Computed values

tetragonal tungsten bronze Ba2NaNb5O15 in P4bm | r²SCAN (remark: has imaginary modes) | softest phonon mode frequency (negative if unstable) -79 cm⁻¹ | high-frequency edge of the phonon DOS 937 cm⁻¹
IK3O5 in P4/nmm | r²SCAN (remark: has imaginary modes) | softest phonon mode frequency (negative if unstable) -71 cm⁻¹ | high-frequency edge of the phonon DOS 845 cm⁻¹ | frequency of the highest longitudinal optical (LO) mode at the Γ point 845 cm⁻¹
F6KMoTl2 in Fm-3m | r2SCAN+U (remark: has imaginary modes) | softest phonon mode frequency (negative if unstable) -94 cm⁻¹ | high-frequency edge of the phonon DOS 545 cm⁻¹
Se4SnSr3 in P4/mmm | r2SCAN+rVV10 (remark: has imaginary modes) | softest phonon mode frequency (negative if unstable) -78 cm⁻¹ | high-frequency edge of the phonon DOS 202 cm⁻¹ | frequency of the highest longitudinal optical (LO) mode at the Γ point 202 cm⁻¹
O6ScTaV in P42nm | r2SCAN+U (remark: has imaginary modes) | softest phonon mode frequency (negative if unstable) -86 cm⁻¹ | high-frequency edge of the phonon DOS 840 cm⁻¹
GeNiPt2 in I4/mcm | r²SCAN (remark: has imaginary modes) | softest phonon mode frequency (negative if unstable) -57 cm⁻¹ | high-frequency edge of the phonon DOS 240 cm⁻¹
Ni2NbSn in Fm-3m | r²SCAN (remark: has imaginary modes) | softest phonon mode frequency (negative if unstable) -56 cm⁻¹ | high-frequency edge of the phonon DOS 222 cm⁻¹
Ag3F3O3W in R3 | r²SCAN (remark: has imaginary modes) | softest phonon mode frequency (negative if unstable) -23 cm⁻¹ | high-frequency edge of the phonon DOS 895 cm⁻¹ | frequency of the highest longitudinal optical (LO) mode at the Γ point 894 cm⁻¹
CMg4N4 in Pnma | r²SCAN (remark: has imaginary modes) | softest phonon mode frequency (negative if unstable) -86 cm⁻¹ | high-frequency edge of the phonon DOS 2159 cm⁻¹ | frequency of the highest longitudinal optical (LO) mode at the Γ point 2159 cm⁻¹
S2V in Fmm2 | r2SCAN+rVV10 (remark: has imaginary modes) | softest phonon mode frequency (negative if unstable) -23 cm⁻¹
Ca2N3Nb in C2/c | r²SCAN (remark: has imaginary modes) | softest phonon mode frequency (negative if unstable) -29 cm⁻¹ | high-frequency edge of the phonon DOS 784 cm⁻¹ | frequency of the highest longitudinal optical (LO) mode at the Γ point 784 cm⁻¹
Ca3Ir4Ge13 in Pm-3n | r²SCAN (remark: has imaginary modes) | softest phonon mode frequency (negative if unstable) -98 cm⁻¹ | high-frequency edge of the phonon DOS 271 cm⁻¹
PbS in Cmcm | r2SCAN+rVV10 (remark: has imaginary modes) | softest phonon mode frequency (negative if unstable) -14 cm⁻¹ | high-frequency edge of the phonon DOS 272 cm⁻¹ | frequency of the highest longitudinal optical (LO) mode at the Γ point 269 cm⁻¹ [experiment: PbS (Fm-3m): zone-centre LO phonon = 212 cm⁻¹ (single crystal, 298 K, infrared reflectivity oscillator fit)]
Pt2S6Ti in C2/m | r2SCAN+rVV10 (remark: has imaginary modes) | softest phonon mode frequency (negative if unstable) -170 cm⁻¹ | high-frequency edge of the phonon DOS 367 cm⁻¹ | frequency of the highest longitudinal optical (LO) mode at the Γ point 367 cm⁻¹
AsSe3Te in P21/m | r2SCAN+rVV10 (remark: has imaginary modes) | softest phonon mode frequency (negative if unstable) -28 cm⁻¹ | high-frequency edge of the phonon DOS 243 cm⁻¹
AgO6TiW in C2/c | r²SCAN (remark: has imaginary modes) | softest phonon mode frequency (negative if unstable) -80 cm⁻¹ | high-frequency edge of the phonon DOS 801 cm⁻¹